Calculated properties

AsGaIn$_{5}$P$_{5}$ in P3m1, trigonal, biaxially strained by +2% in the (11$\bar{2}$0) plane, cell otherwise fixed / GFN1-xTB (tight binding) / softest optical mode frequency at q = 0 (negative if unstable): 27.89 cm-1
TiFeIrIn in F-43m / PET-OMat-S (machine-learned potential) / softest optical mode frequency at q = 0 (negative if unstable): 174.6 cm-1
Ge3Si in Pmma, -3% biaxial strain in the (010) plane / GFN1-xTB (tight binding) / softest optical mode frequency at q = 0 (negative if unstable): 56.10 cm-1
Al$_{5}$As$_{7}$In$_{2}$ in I$\bar{4}$m2, tetragonal / DFT (PBEsol) / softest optical mode frequency at q = 0 (negative if unstable): 42.13 cm-1
GaTi$_{3}$ in P6$_{3}$/mmc, hexagonal, in the Ti$_{3}$Sn lattice / DFT (PBEsol) / softest optical mode frequency at q = 0 (negative if unstable): 124.2 cm-1
O$_{3}$RbTa in Cmmm, orthorhombic / SevenNet-0+D3(BJ) (machine-learned potential) / softest optical mode frequency at q = 0 (negative if unstable): 43.48 cm-1
AgF$_{6}$KPb in P312, trigonal / r2SCAN meta-GGA / softest optical mode frequency at q = 0 (negative if unstable): 18.77 cm-1 / relative permittivity ε$_{r}$ (electronic contribution, averaged over directions): 2.220 / direction-averaged n(0): 1.490
A15 GaV$_{3}$, biaxially strained by -1.5% in the (001) plane / PET-MAD-S 1.6 (machine-learned potential) / softest optical mode frequency at q = 0 (negative if unstable): 104.6 cm-1
LaPtGe3 in I4mm, +3% uniaxial strain along [001] / MACE-MPA-0 (machine-learned potential) / softest optical mode frequency at q = 0 (negative if unstable): 69.03 cm-1
TiSi2-type Al$_{2}$Ru / PET-MAD-S 1.6 (machine-learned potential) / softest optical mode frequency at q = 0 (negative if unstable): 125.5 cm-1
N$_{2}$TaTiZr$_{2}$ in Amm2, orthorhombic / SevenNet-0 (machine-learned potential) / softest optical mode frequency at q = 0 (negative if unstable): -41.05 cm-1
As$_{4}$Ga$_{5}$P in R3m, rhombohedral / PET-OMAD-S+D3(BJ) (machine-learned potential) / softest optical mode frequency at q = 0 (negative if unstable): 40.88 cm-1 / average κ$_{L}$ at 300 K: 26.83 W m⁻¹ K⁻¹ / basal-plane (⊥ c) lattice thermal conductivity at T = 300 K: 29.09 W m⁻¹ K⁻¹ / average lattice thermal conductivity of the isotopically pure crystal at 300 K: 27.25 W m⁻¹ K⁻¹; vs experiment: GaP0.2As0.8 (alloy, F-43m): thermal conductivity = 0.2 W/(cm K) (polycrystal, 273 K, Te-, Se- or Si-doped, n = 2-4e18 cm-3)
CrB-type NbB in Cmcm, +0.8% biaxial strain in the (001) plane / HSE06 hybrid DFT / softest optical mode frequency at q = 0 (negative if unstable): 209.6 cm-1
cubic antiperovskite Ca$_{3}$GeO, uniaxial [001] strain of +1.5%, laterally clamped / DFT (PBEsol) / softest optical mode frequency at q = 0 (negative if unstable): 98.37 cm-1
HgMgTe$_{2}$ in Pmn2$_{1}$, orthorhombic, under 1 GPa / r2SCAN meta-GGA / softest optical mode frequency at q = 0 (negative if unstable): 18.61 cm-1
Au2AgZn in P4/mmm, at 9 GPa / DFT (PBEsol) / softest optical mode frequency at q = 0 (negative if unstable): 76.52 cm-1
AlIrOsZr in F$\bar{4}$3m, cubic / DFT (PBEsol) / softest optical mode frequency at q = 0 (negative if unstable): 171.6 cm-1
CSn$_{5}$ in P3m1, trigonal / PET-OMat-S (machine-learned potential) / softest optical mode frequency at q = 0 (negative if unstable): 25.46 cm-1
Ag$_{2}$Al$_{2}$Se$_{3}$Te in C2, monoclinic / DFT (PBEsol) / softest optical mode frequency at q = 0 (negative if unstable): 25.45 cm-1
F$_{6}$Mg$_{2}$Sr in P$\bar{3}$1m, trigonal / DFT-LDA / softest optical mode frequency at q = 0 (negative if unstable): 101.7 cm-1 / relative permittivity ε$_{r}$ (electronic contribution, averaged over directions): 2.082 / direction-averaged n(0): 1.443 / birefringence (n$_{e}$ − n$_{o}$): -0.001
AuI$_{2}$Tl in C2/m, monoclinic / DFT (PBEsol) / softest optical mode frequency at q = 0 (negative if unstable): 27.56 cm-1 / relative permittivity ε$_{r}$ (electronic contribution, averaged over directions): 6.549 / direction-averaged n(0): 2.559
WNi4 in I4/mmm, on the lattice of WRh4 / MACE-MPA-0 (machine-learned potential) / softest optical mode frequency at q = 0 (negative if unstable): 42.47 cm-1
MgLaRhSi2 in I-4m2 / MACE-MPA-0 (machine-learned potential) / softest optical mode frequency at q = 0 (negative if unstable): 101.4 cm-1
BrH phase III, under 1 GPa / r2SCAN+D3(BJ) / softest optical mode frequency at q = 0 (negative if unstable): 56.13 cm-1
O$_{4}$ScTa in I$\bar{4}$m2, tetragonal, uniaxially strained by -0.75% along [001] / DFT (PBEsol) / softest optical mode frequency at q = 0 (negative if unstable): 106.8 cm-1 / average κ$_{L}$ at 300 K: 12.87 W m⁻¹ K⁻¹ / basal-plane (⊥ c) lattice thermal conductivity at T = 300 K: 17.12 W m⁻¹ K⁻¹ / phonon thermal conductivity along the c-axis at 300 K: 4.351 W m⁻¹ K⁻¹ / average lattice thermal conductivity of the isotopically pure crystal at 300 K: 12.87 W m⁻¹ K⁻¹
K$_{2}$Na$_{2}$Se$_{4}$Zr in C2/m, monoclinic / DFT (PBEsol) / softest optical mode frequency at q = 0 (negative if unstable): 19.05 cm-1
Hg$_{4}$SSe$_{2}$Te in R3m, rhombohedral / r2SCAN meta-GGA / softest optical mode frequency at q = 0 (negative if unstable): 15.05 cm-1
MoTa$_{2}$Ti in P4/mmm, tetragonal / DFT (PBEsol) / softest optical mode frequency at q = 0 (negative if unstable): 80.10 cm-1 / phonon-induced electrical resistivity parallel to the basal plane at 300 K: 25.20 μΩ·cm / phonon-limited electrical resistivity ρ$_{c}$ at 300 K: 38.88 μΩ·cm / dimensionless electron–phonon coupling λ$_{el}$-ph: 1.109 / electron mean free path λ (300 K): 2.348 nm
Cd$_{2}$S$_{2}$SnTe in P3m1, trigonal, in the Pb$_{2}$SnS$_{2}$Te lattice / r2SCAN meta-GGA / softest optical mode frequency at q = 0 (negative if unstable): 14.91 cm-1
CuC2N3 in Cmcm, -1% biaxial strain in the (010) plane / rVV10 (remark: doubtful: it relaxed to a cell whose proportions differ from the given one's by over 8%) / softest optical mode frequency at q = 0 (negative if unstable): -27.21 cm-1
Al$_{2}$Te$_{4}$Zn in P$\bar{4}$2m, tetragonal / DFT (PBEsol) / softest optical mode frequency at q = 0 (negative if unstable): 59.26 cm-1 / average κ$_{L}$ at 300 K: 5.715 W m⁻¹ K⁻¹ / basal-plane (⊥ c) lattice thermal conductivity at T = 300 K: 6.191 W m⁻¹ K⁻¹ / phonon thermal conductivity along the c-axis at 300 K: 4.761 W m⁻¹ K⁻¹ / average lattice thermal conductivity of the isotopically pure crystal at 300 K: 5.904 W m⁻¹ K⁻¹
Ge$_{4}$Si$_{3}$Sn in P3m1, trigonal, under 1 GPa / r2SCAN meta-GGA / softest optical mode frequency at q = 0 (negative if unstable): 48.43 cm-1